DFT results

Q: What does AM05 give for CoPdCu2N in #123?
A: The net magnetization is 0.3 μB per atom.

Task: estimate the WC result for MnAgAu2S4 in #121.
Answer: net magnetization 0.3 μB per atom

Task: estimate the AM05 result for MgMn3SeTe3 in #5.
Answer: net magnetization 0.0 μB per atom

Task: estimate the DFT-LDA result for MoPd6Al in #123.
Answer: net magnetization 0.0 μB per atom